Q: What does r2SCAN give for trigonal Hf6NbSn2 in P31m?
A: The density of states within about 0.4 eV of the Fermi energy is 0.666 states/eV per atom.

Task: estimate the HSE06 result for Ga substituting for Al (5-fold site) in La2Zn5Al3 in C222 (1 in 9).
Answer: density of states within about 0.4 eV of the Fermi energy 0.346 states/eV per atom

Task: estimate the r2SCAN result for Zr2CoGa in P21/m.
Answer: density of states within about 0.4 eV of the Fermi energy 0.767 states/eV per atom

Q: What does PBEsol give for a neutral H interstitial in CaYPd6 in P-6m2 (24-atom cell)?
A: The density of states within about 0.4 eV of the Fermi energy is 0.703 states/eV per atom.

Task: estimate the MS1 result for the neutral Al_Ti defect (site 2 of 2) in hexagonal Ti4GaAlN2 in P-6m2 (32-atom cell).
Answer: density of states within about 0.4 eV of the Fermi energy 0.391 states/eV per atom

Q: What does TM give for tetragonal Ta5NbRh2 in P-4m2?
A: The density of states within about 0.4 eV of the Fermi energy is 0.697 states/eV per atom.

Q: What does r²SCAN+SOC give for a neutral C interstitial in Ba2Au3Si in Pmm2 (24-atom cell)?
A: The density of states within about 0.4 eV of the Fermi energy is 0.453 states/eV per atom.

Task: estimate the r²SCAN+D3(BJ) result for monoclinic ZrTi2TaN4 in P2/m.
Answer: density of states within about 0.4 eV of the Fermi energy 0.393 states/eV per atom

Q: What does r²SCAN+SOC give for the neutral Ga_Cu defect in tetragonal Y2Pd4CuGa3 in P-4m2 (40-atom cell)?
A: The density of states within about 0.4 eV of the Fermi energy is 0.510 states/eV per atom.

Q: What does HSE06 give for the neutral v_Co defect in hexagonal Ti5Co3 in P63/mcm (32-atom cell)?
A: The density of states within about 0.4 eV of the Fermi energy is 0.736 states/eV per atom.

Q: What does r²SCAN+D3(BJ)-ATM+SOC give for the Cd_Cu defect in orthorhombic copper germanium telluride in Imm2 (10% Cd)?
A: The density of states within about 0.4 eV of the Fermi energy is 0.197 states/eV per atom.

Q: What does TPSS give for four-layer hexagonal barium ruthenium trioxide?
A: The density of states within about 0.4 eV of the Fermi energy is 0.614 states/eV per atom.

Task: estimate the r2SCAN result for Te substituting for As in Co3AsO8 in R-3m (1 in 4).
Answer: density of states within about 0.4 eV of the Fermi energy 0.428 states/eV per atom, spin polarization ratio near the Fermi energy -68.42 %, net spin magnetization integrated over the cell 7 μB and highest spin moment of any atom 0.532 μB

Q: What does HSE06 give for a neutral Ag vacancy (4-fold site) in BaAg2GaGe in P4/nmm (30-atom cell)?
A: The density of states within about 0.4 eV of the Fermi energy is 0.456 states/eV per atom.

Task: estimate the HSEsol result for the neutral Rh_La defect in rhombohedral La2Rh3Al in R-3m (24-atom cell).
Answer: density of states within about 0.4 eV of the Fermi energy 0.354 states/eV per atom

Task: estimate the r2SCAN result for rhombohedral Au3In3Sb in R-3.
Answer: density of states within about 0.4 eV of the Fermi energy 0.367 states/eV per atom

Task: estimate the r²SCAN+D3(BJ)-ATM result for Sc4Ru3Si in P4/mmm.
Answer: density of states within about 0.4 eV of the Fermi energy 0.488 states/eV per atom

Task: estimate the HSEsol result for the Ag_Mo defect (site 1 of 2) in δ-molybdenum mononitride in P63mc (1 in 16).
Answer: density of states within about 0.4 eV of the Fermi energy 0.257 states/eV per atom

Task: estimate the HSE06 result for the neutral v_Cu defect (next to 4 Cu and 8 Pt) in triclinic Pt2Cu in P-1 (36-atom cell).
Answer: density of states within about 0.4 eV of the Fermi energy 0.568 states/eV per atom

Task: estimate the rev-vdW-DF2 result for PtNi2Te3Se3 in R3.
Answer: density of states within about 0.4 eV of the Fermi energy 0.481 states/eV per atom

Q: What does rMS-RPBEl give for rhombohedral V2AlN in R-3m?
A: The density of states within about 0.4 eV of the Fermi energy is 0.913 states/eV per atom.

Q: What does r2SCAN give for orthorhombic Pt5Ag3 in Cmmm?
A: The density of states within about 0.4 eV of the Fermi energy is 0.775 states/eV per atom.

Q: What does HISS give for the Ba_La defect in tetragonal LaPd4Se2 in P42/mnm (1 in 4)?
A: The density of states within about 0.4 eV of the Fermi energy is 0.358 states/eV per atom.

Task: estimate the HSE12s result for Y2MnPt3Al4 in P-4m2.
Answer: density of states within about 0.4 eV of the Fermi energy 0.494 states/eV per atom, spin polarization ratio near the Fermi energy -1.65 % and highest spin moment of any atom 4.352 μB

Q: What does vdW-DF3-opt1 give for D019 MoIr3?
A: The density of states within about 0.4 eV of the Fermi energy is 0.650 states/eV per atom.

Q: What does r2SCAN give for the Zr_La defect in hexagonal La2NiCuGe2 in P-6m2 (1 in 8)?
A: The density of states within about 0.4 eV of the Fermi energy is 0.613 states/eV per atom.

Task: estimate the r²SCAN+SOC result for BaAg2Sn3 in P6/mmm.
Answer: density of states within about 0.4 eV of the Fermi energy 0.371 states/eV per atom

Task: estimate the r²SCAN+SOC result for the Si_Ge defect (site 1 of 3) in orthorhombic La2Ni3PtGe4 in C222 (1 in 12).
Answer: density of states within about 0.4 eV of the Fermi energy 0.570 states/eV per atom

Task: estimate the vdW-DF2 result for the H_Ge defect (site 2 of 5) in monoclinic Si6CGe5 in Pm (1 in 20).
Answer: density of states within about 0.4 eV of the Fermi energy 0.144 states/eV per atom

Q: What does v2-sregTM give for the neutral v_Sn defect (next to 2 Cu and 6 Ni) in rhombohedral AgCuNiSn in R-3m (32-atom cell)?
A: The density of states within about 0.4 eV of the Fermi energy is 0.437 states/eV per atom.

Q: What does r2SCAN give for the F_O defect (next to 1 Ir) in tetragonal Ba2IrO4 in I4/mmm (1 in 20)?
A: The density of states within about 0.4 eV of the Fermi energy is 0.408 states/eV per atom.

Task: estimate the r²SCAN+SOC result for TaMo7 in P4/mmm.
Answer: density of states within about 0.4 eV of the Fermi energy 0.487 states/eV per atom